Calculated properties

- Ga$_5$AlN$_6$ (10-10) (No. 157), d$_{slab}$ = 4.8 Å: DFT (PBE) surface energy 1.74 J/m2
- Au$_3$Bi (100) (No. 59), d$_{slab}$ = 4.6 Å: DFT (PBE) surface energy 0.67 J/m2
- TiSi (100) (No. 65), d$_{slab}$ = 7.2 Å: rVV10 (remark: doubtful: it includes the strain energy of another functional's geometry) surface energy 1.66 J/m2
- monoclinic AlNbO$_4$ (100), d$_{slab}$ = 11.6 Å: DFT (PBEsol) surface energy 1.46 J/m2
- CoNiSi$_2$ (010) (No. 26), d$_{slab}$ = 5.8 Å: DFT (PBE) surface energy 2.92 J/m2
- CoCrSi$_2$ (001) (No. 4), d$_{slab}$ = 4.5 Å: DFT (r2SCAN) (remark: doubtful: it includes the strain energy of another functional's geometry) surface energy 1.90 J/m2
- CsCl-type FeRh (110), d$_{slab}$ = 12.8 Å: PET-OMat-S (machine-learned potential) surface energy 1.92 J/m2
- HfNi3 (P63/mmc), (0001) surface, 12.9 Å film: DFT (PBE) surface energy 1.99 J/m2
- SrCaPCl (110) (No. 123), d$_{slab}$ = 6.1 Å: MACE-MPA-0+D3(BJ) (machine-learned potential) surface energy 0.50 J/m2
- B2 HfCo (110), d$_{slab}$ = 13.2 Å: DFT (PBE) (remark: not the ground state; doubtful: it includes the strain energy of another functional's geometry) surface energy 1.64 J/m2
- LiZn (110) (No. 221), d$_{slab}$ = 6.4 Å: PBE+D3(BJ) (remark: doubtful: it includes the strain energy of another functional's geometry) surface energy 1.11 J/m2
- KMgSb (100) (No. 129), d$_{slab}$ = 19.4 Å: PET-OMat-S (machine-learned potential) surface energy 0.40 J/m2